First-principles data

ordered SnS0.5Se0.5 (space group R-3m); PET-OMAD-S (machine-learned potential); E_form: -0.45 eV/atom
NiCdGe8 (space group C222); PET-OMat-S (machine-learned potential); E_form: 0.15 eV/atom
Ga4Ge (space group R-3m); vdW-DF2; E_form: 0.12 eV/atom
Hf8N5 (space group P-4m2); PET-OMat-S (machine-learned potential); E_form: -1.43 eV/atom